{"formula": "AgTaO3/KTaO3 on KTaO3(001)", "xc": "a dielectric-dependent hybrid + spin-orbit coupling", "VBM of AgTaO3 relative to KTaO3 [eV]": 0.693, "theoretical band gap E_g of AgTaO3 [eV]": 3.23, "theoretical band gap E_g of KTaO3 [eV]": 3.77}
{"formula": "BaF2(111) on InAs(111)A, lattice match 2", "xc": "r2SCAN+rVV10 with HSE06 band edges", "VBM of BaF2 relative to InAs [eV]": -5.66, "CBM of BaF2 relative to InAs [eV]": 2.88}
{"formula": "SrGeSe2", "sg": "Pmc21", "xc": "HSE", "theoretical direct gap E_g^dir [eV]": 1.21, "theoretical band gap with SOC [eV]": 1.09}
{"formula": "Cr(110)/baddeleyite-structured ZrO2(−111) interface", "xc": "r2SCAN+rVV10 with HSE06 band edges", "n-type Schottky barrier height [eV]": 1.10}
{"formula": "ScAlCO", "sg": "P63mc", "xc": "r²SCAN", "rigidity modulus [GPa]": 128, "E [GPa]": 312}
{"formula": "AlB2-type YSi2(10-11)/Hf3Si2(100) stack", "xc": "r2SCAN+rVV10", "interfacial work of separation [J/m^2]": 2.85, "shortest distance across the interface [Å]": 2.34, "Φ(YSi2) − Φ(Hf3Si2) [eV]": 0.207}
{"formula": "zinc(II) oxide", "case": "partner: Ag(001)", "xc": "r2SCAN+rVV10", "work of adhesion to Ag(001) (r2SCAN+rVV10) [J/m^2]": 1.33, "wetting ratio W_ad/2γ with Ag(001) (r²SCAN+rVV10)": 0.52, "interfacial energy γ with the silver (001) surface calculated using r2SCAN+rVV10 [J/m^2]": 1.25}
{"formula": "Im-3m Na(110) on Fddd TiSi2(001)", "xc": "r2SCAN+rVV10", "interfacial work of separation [J/m^2]": 0.912, "shortest distance across the interface [Å]": 2.89, "Φ(Na) − Φ(TiSi2) [eV]": -0.680}
{"formula": "WSe2 monolayer contacted by Cu(110)", "xc": "r2SCAN+rVV10 with HSE06 band edges", "remark": "this method failed a lab check: a barrier's change between two contacts, against spectra", "n-type Schottky barrier height [eV]": 0.644, "p-type Schottky barrier height [eV]": 1.11}
{"formula": "Ag(111)/Cu2O(111) interface", "xc": "r2SCAN+rVV10", "remark": "this method failed a lab check: a work of adhesion's change between two substrates", "interfacial work of separation [J/m^2]": 1.59, "W_adh (upper limit 2 × metal surface energy) [J/m^2]": 1.59, "Young contact angle θ_Y [°]": 73.4}
{"formula": "SrHg(110)/Cu(111) stack, lattice match 4", "xc": "r2SCAN+rVV10", "interfacial work of separation [J/m^2]": 2.07, "shortest distance across the interface [Å]": 2.58, "Φ(SrHg) − Φ(Cu) [eV]": -1.93}
{"formula": "Cr(100)/AgLaOS(001) stack", "xc": "r2SCAN+rVV10", "shortest distance across the interface [Å]": 2.71, "interface dipole [eV]": 0.444}